Simulation summary

Mn₂Ni₂GeTe (space group P4̄m2, no. 115) by r²SCAN → largest atomic moment 3.85 μB, magnetisation 0.98 T, size of the spin polarisation at Fermi level 59 %, lead of parallel spins over the best other order 103 meV per magnetic atom
BaRuO₄ (space group P2₁, no. 4) by r²SCAN → largest atomic moment 0.81 μB, magnetisation 0.00 T, lead of parallel spins over the best other order -3 meV per magnetic atom
Eu₂IrIn (space group Fm3̄m, no. 225) by r²SCAN → largest atomic moment 6.75 μB, magnetisation 0.00 T, size of the spin polarisation at Fermi level 0.0 %, lead of parallel spins over the best other order -9 meV per magnetic atom
CoCO₂Br₂ (space group I4̄2d, no. 122) by r2SCAN+rVV10 → largest atomic moment 2.46 μB, magnetisation 0.00 T, lead of parallel spins over the best other order -53 meV per magnetic atom
Cs₄CrSiP₄ (space group C2/m, no. 12) by r2SCAN+rVV10 → largest atomic moment 1.94 μB, magnetisation 0.00 T, lead of parallel spins over the best other order -20.3 meV per magnetic atom
NaScV3O5 (space group P2/m) by r2SCAN+U → largest atomic moment 2.19 μB, magnetisation 0.00 T, lead of parallel spins over the best other order -276 meV per magnetic atom
RbMnF4 (space group P21/c) by GGA-PBE → largest atomic moment 3.16 μB, magnetisation 0.47 T, lead of parallel spins over the best other order 0.0 meV per magnetic atom; vs lab value: RbMnF4 (phase not stated): ordered moment = 2.97 μB (for Mn, 1.5 K, neutron powder diffraction)
RbFeF₃ (space group Cmmm, no. 65) by r2SCAN+U → largest atomic moment 3.49 μB, magnetisation 0.00 T, lead of parallel spins over the best other order -37 meV per magnetic atom; vs lab value: RbFeF3 (Pm-3m): ordered moment = 4.6 μB (for Fe); RbFeF3 (phase not stated): saturation moment per atom = 0.103 μB (1.46 K, weak spontaneous moment)
Rb₂LiNiF₆ (space group I4/mmm, no. 139) by r²SCAN → largest atomic moment 0.84 μB, magnetisation 0.00 T, lead of parallel spins over the best other order -1 meV per magnetic atom
rock-salt CoO by r2SCANh → largest atomic moment 2.58 μB, magnetisation 0.00 T, lead of parallel spins over the best other order -77 meV per magnetic atom; vs lab value: ordered moment = 3.8 μB (NaCl type, for Co, extrapolated to 0 K)
LiNiO₂ (space group P2₁/c, no. 14) by r2SCAN+rVV10 (remark: the magnetic order is undecided) → largest atomic moment 0.83 μB, magnetisation 0.35 T, lead of parallel spins over the best other order 0.0 meV per magnetic atom
LiFe₂NbO₆ (space group Fdd2, no. 43) by r2SCAN+U → largest atomic moment 3.94 μB, magnetisation 0.00 T, lead of parallel spins over the best other order -7 meV per magnetic atom
CsCrVCl₆ (space group P3m1, no. 156) by r2SCAN+rVV10 → largest atomic moment 2.56 μB, magnetisation 0.00 T, lead of parallel spins over the best other order -119.6 meV per magnetic atom
NaSr₂GdTe₄ (space group R3̄m, no. 166) by r²SCAN → largest atomic moment 7.03 μB, magnetisation 0.00 T, lead of parallel spins over the best other order -2 meV per magnetic atom
MnFeGe (space group P4/nmm, no. 129) by r²SCAN → largest atomic moment 3.28 μB, magnetisation 1.58 T, size of the spin polarisation at Fermi level 15 %, lead of parallel spins over the best other order 12 meV per magnetic atom
Mn2Ge3O8 (space group P4332) by r2SCAN+U+rVV10 → largest atomic moment 4.04 μB, magnetisation 0.00 T, lead of parallel spins over the best other order -29 meV per magnetic atom